Calculated properties

- SrMgFe(PO4)2 in P-1, no. 2, temperature: 300: DFT-HSE06 τ_4ph⁻¹/τ_tot⁻¹ for heat-carrying phonons at T = 300 K (HSE06, Boltzmann equation) 32.1 %, phonon mean free path at which the normalized cumulative κ_L reaches 0.5 (BTE with HSE06, T = 300 K) 2.2 nm